Computed values

ordered CaMg₀.₅Cd₀.₅O₂ (space group Cmmm) | DFT (r2SCAN) | orientationally averaged electronic relative permittivity εr,∞: 3.958 | polarization-averaged long-wavelength refractive index: 1.989
LuCo₂Ge₂ (space group I4/mmm) | BLYP (remark: without LO-TO splitting) | highest phonon wavenumber at q = 0 (without LO–TO splitting): 296 cm^-1
Pt₃In₂Cu (space group P3̄m1) | DFT (PBEsol) | compression modulus: 163 GPa
Cr₂Ni (space group Fmmm), at the lattice parameters of Nb₂Ni | hybrid DFT (HSE06) | calculated energy band gap: 0.00 eV
Bi₄Se₃O₄ (space group Amm2), biaxially strained by -1.2% in the (010) plane | DFT (r2SCAN) | E_strained − E_unstrained: 2.136 meV atom⁻¹ | mean biaxial stress (tension positive): -1.457 GPa
TiSnS₂Se₂ (space group P1) | vdW-DF3-opt2 | near-Fermi-level density of states (DOS, window half-width ≈ 0.4 eV): 0.299 states/eV per atom
Sc₂GeSe₄ (space group C2/m) | DFT (r2SCAN) | hole conductivity effective mass (directional harmonic mean): 0.752 mₑ
Mg₃Sc₃Pt₂ (space group P6̄2m) | optB88-vdW (remark: doubtful) | near-Fermi-level density of states (DOS, window half-width ≈ 0.2 eV): 0.759 states/eV per atom
Fe3Pt2Ni (space group P4/mmm) | DFT (r2SCAN) | a: 2.685 Å | length of lattice vector c: 10.88 Å | mass density: 13.05 g cm⁻³ | average nearest-neighbor distance ⟨dNN⟩: 2.598 Å | average bond length from Ni to its 12 closest atoms: 2.573 Å
CsRb₂K₃TeS₂Se₃ (space group P1) | DFT (PBEsol) | hole conductivity effective mass (directional harmonic mean): 2.264 mₑ | polycrystalline shear modulus in the Voigt-Reuss-Hill approximation: 6.91 GPa | Young's modulus (Voigt–Reuss–Hill average): 18.08 GPa | maximum phonon frequency at Γ (simulation cell): 361.7 cm^-1 | mixing enthalpy with respect to R3 Rb₃K₃TeS₂Se₃ and R3 Cs₃K₃TeS₂Se₃: 1.239 meV atom⁻¹ | Poisson's ratio νH in the Hill approximation: 0.308
Y2ScInO (space group P4/mmm) | DFT (r2SCAN) | calculated energy band gap: 0.00 eV
CaLaZn₃In (space group P3m1) | DFT (PBEsol) | calculated energy band gap: 0.00 eV
D022 VNi₃ | LAK | mean carrier speed at the Fermi energy: 2.821 10⁵ m/s
ordered PbSnS₁.₅Se₀.₅ (space group R3̄m), uniaxial [0001] strain of -1.5% | DFT (r2SCAN) | E_strained − E_unstrained: 0.990 meV atom⁻¹ | longitudinal stress in uniaxial tension (+) or compression (−): -0.799 GPa
gamma-InSe (space group R3m), at 3 GPa | r²SCAN+D3(BJ) | cell volume per atom: 27.2 Å3/atom
AgAlSiSe4 (space group I-4), -2% uniaxial strain along [001] | PBEsol+D3(BJ) | calculated Eg^dir: 2.096 eV
ordered PbS₀.₂₅Se₀.₅Te₀.₂₅ (space group C2/m) | PET-OMAD-S (machine-learned potential) | compression modulus: 47 GPa
SrVZnF₆ (space group P312) | hybrid DFT (HSE06) | calculated energy band gap: 2.80 eV
Ca₂Co₄B₄ON (space group Cmmm), uniaxial [100] strain of -2.4% | r²SCAN+rVV10 | calculated energy band gap: 0.00 eV
Pt₂CuAl (space group Pmmm) | DFT (r2SCAN) | mass density: 14.51 g cm⁻³ | average nearest-neighbor distance ⟨dNN⟩: 2.633 Å | a: 2.842 Å | length of lattice vector b: 3.422 Å | length of lattice vector c: 5.654 Å | minimum distance from Pt to any other atom: 2.631 Å
B5P3Sb2 (space group R3m), +3% biaxial strain in the (0001) plane | SevenNet-0+D3(BJ) (machine-learned potential) | cell volume per atom: 14.5 Å3/atom
SrCuPtSn₂ (space group I4̄m2), at the lattice parameters of SrCuPtGe₂ | DFT (PBEsol) | (ρλ)_c: 10.89 10⁻¹⁶ Ω m²
Mg2BiPO6 (space group Cmcm) | r²SCAN+D3(BJ) | orientationally averaged electronic relative permittivity εr,∞: 3.303 | polarization-averaged long-wavelength refractive index: 1.817
Fe₂Co₃Ge (space group P3̄m1), uniaxial [0001] strain of -1% | DFT-LDA | near-Fermi-level density of states (DOS, window half-width ≈ 0.2 eV): 0.784 states/eV per atom | spin polarization around the Fermi energy: -54.89 % | max. atomic spin moment ms: 2.942 μB